Calculated properties

crystal	symmetry	system	functional	remark	result
Zn4HgTe5	R3m	-	Stillinger-Weber (force field)	-	elastic tensor component C44 16.23 GPa; polycrystalline Poisson's ratio ν (Hill average) 0.333; longitudinal sound velocity v_l (polycrystalline) 3.464 km/s; transverse acoustic velocity v_T in polycrystalline form 1.735 km/s; Debye temperature (elastic) 187.8 K
Si4Ge3C	P-43m, No. 215	-	GFN1-xTB (tight binding)	-	volume 19.5 Å^3/atom
half-Heusler HfCoBi	F-43m, No. 216	-	DFT-LDA	-	hole conductivity effective mass (directional harmonic mean) 0.403 m_e; Voigt–Reuss–Hill shear modulus 74.98 GPa; E_Hill 192.7 GPa; elastic tensor component C11 284.7 GPa; elastic tensor component C12 81.85 GPa
ReIr5	Cmmm, No. 65	+3% equibiaxial strain in (001)	r2SCAN+SOC	-	mean density of states in a window of roughly ±0.2 eV centred on E_F 0.795 states/eV per atom; E_strain 49.49 meV atom⁻¹; half-trace of the in-plane stress tensor (compression negative) 17.41 GPa
In4AuSb2As3	Imm2	-	rev-vdW-DF2	-	volume 31.2 Å^3/atom
La2PbSnO6	R-3	-	mTASK	-	effective mass of electrons 0.91 m_e
tetradymite (Bi2Te2S)	-	[11-20], [0001] shear strain component = +3.6%	r2SCAN+rVV10	-	lowest optical-branch frequency at the BZ center (negative for an imaginary mode) 34.80 cm⁻¹
ordered In0.5Ga0.125Al0.375P	I-4m2, No. 119	-	DFT (r2SCAN)	-	theoretical bandgap energy 1.71 eV
NbHfCN	I-4m2, No. 119	-	DFT (PBEsol)	without LO-TO splitting	highest phonon wavenumber at q = 0 (without LO–TO splitting) 657 cm⁻¹
TiW6Ga	Amm2, No. 38	-	optB88-vdW	doubtful: the average over energy may be far from the value at the Fermi level itself, and can even change the other way	mean density of states in a window of roughly ±0.2 eV centred on E_F 0.759 states/eV per atom
ordered Sn0.4Ge0.2Si0.4	R-3m, No. 166	-	PET-MAD-S 1.6 (machine-learned potential)	without LO-TO splitting	highest phonon wavenumber at q = 0 (without LO–TO splitting) 414 cm⁻¹
CaMgIn2I6	Pm, No. 6	-	mBJ	doubtful	effective mass of electrons 0.61 m_e